Y$_{2}$RuZn$_{16}$ intermetallic in R3m
functional: r2SCAN
product of resistivity and electron mean free path along the least favourable axis: 25.6 ×10⁻¹⁶ Ω m²

HfNi$_{9}$Si$_{2}$ (hafnium nickel silicide) in P4/mmm
functional: r2SCAN
imaginary part of the dielectric constant due to interband transitions at 0.5 eV: 31
imaginary part of the dielectric constant due to interband transitions at 0.75 eV: 42
imaginary part of the dielectric constant due to interband transitions at 1 eV: 53
imaginary part of the dielectric constant due to interband transitions at 1.25 eV: 50
imaginary part of the dielectric constant due to interband transitions at 1.5 eV: 48
imaginary part of the dielectric constant due to interband transitions at 2 eV: 27

WMo3Se4S4 in P3m1
functional: r2SCAN+rVV10
hole effective mass in the ab plane: 0.79 m_0
hole effective mass along the c axis: 4.4 m_0

K$_{2}$Co$_{3}$S$_{4}$ (potassium cobalt sulfide) in Fmmm
functional: r2SCAN
opposite-spin valence band edge below the VBM: 0.19 eV
energy of the other spin channel's band edge above the conduction band minimum: 0.13 eV

Fe$_{2}$Pd$_{8}$Au intermetallic in C2/m
functional: r2SCAN
EFG V$_{zz}$ (Fe): -1.73 ×10²¹ V/m²
electric field gradient asymmetry η at the iron nucleus: 0.35

Zr$_{3}$Ti$_{3}$Ga$_{2}$Si (zirconium titanium gallium silicide) in P-62m
functional: r2SCAN
Zr 4d partial density of states at the Fermi level per eV per Zr atom: 0.98
Ti 3d partial density of states at the Fermi level per eV per Ti atom: 1.21
Ga 4s partial density of states at the Fermi level per eV per Ga atom: 0.014
Ga 4p partial density of states at the Fermi level per eV per Ga atom: 0.20
Si 3p partial density of states at the Fermi level per eV per Si atom: 0.081

Mg$_{3}$In$_{2}$Ga$_{2}$ intermetallic in C2/m
functional: r2SCAN
mean Bader charge on magnesium atoms: 1.40 e
mean Bader charge on indium atoms: -0.64 e
mean Bader charge on gallium atoms: -1.46 e

Ag$_{2}$SnTe$_{2}$ (silver tin telluride) in C2/c
functional: r2SCAN+rVV10
DOS effective mass m$_{d}$* of the conduction band: 0.48 m_0
N$_{C}$ (300 K): 8.3e+18 per cm³
energy separation between the two lowest conduction bands: 0.19 eV
effective mass of a hole (m*$_{h}$): 0.15 m_0
hole density-of-states effective mass: 0.48 m_0
N$_{v}$ at room temperature: 8.4e+18 per cm³

Ni3OF5 in Amm2
functional: r2SCAN+U shifted to the HSE06 gap
refractive index at 589 nm for light polarized along a: 1.77
n$_{b}$(589 nm): 1.62
refractive index n$_{c}$ at 589 nm: 1.85

Ta$_{6}$MnGa$_{2}$ intermetallic in P-62m
functional: r2SCAN
occupation n_5d per Ta atom: 4.0
occupied Ta 5d band center relative to the Fermi level: -2.17 eV
occupation n_3d per Mn atom: 5.9
occupied Mn 3d band center relative to the Fermi level: -2.05 eV
occupation n_4s per Ga atom: 1.1
occupied Ga 4s band center relative to the Fermi level: -7.28 eV

CsBaYCl$_{6}$ (cesium barium yttrium chloride) in P-31c
functional: r2SCAN+rVV10
formation energy per atom: -2.69 eV per atom

La$_{8}$Ge$_{3}$PTe$_{4}$ in R-3m
functional: r2SCAN+rVV10
formation energy per atom: -1.61 eV per atom

Mg$_{2}$AgBi intermetallic in P4/mmm
functional: r2SCAN
EFG V$_{zz}$ (Bi): -15.7 ×10²¹ V/m²
electric field gradient asymmetry η at the bismuth nucleus: 0.00
absolute value of the nuclear quadrupole coupling constant of bismuth: 160 MHz
frequency of the uppermost Bi NQR line: 26.7 MHz

K3TmF6 in P21/c
functional: r2SCAN
occupation n_3p per K atom: 6.0
band center ε_3p − E$_{VBM}$ of occupied K states: -9.21 eV
occupation n_5d per Tm atom: 1.1
band center ε_5d − E$_{VBM}$ of occupied Tm states: -1.26 eV
occupation n_2p per F atom: 5.7
band center ε_2p − E$_{VBM}$ of occupied F states: -0.63 eV

IrTeSe in P3m1
functional: r2SCAN+rVV10
mean Bader charge on iridium atoms: -0.11 e
mean Bader charge on tellurium atoms: 0.32 e
mean Bader charge on selenium atoms: -0.22 e

Co$_{7}$Ge$_{3}$ (cobalt germanide) in C2/m
functional: r2SCAN
spontaneous magnetization: 1.01 T
spin polarisation P(E$_{F}$): -34 %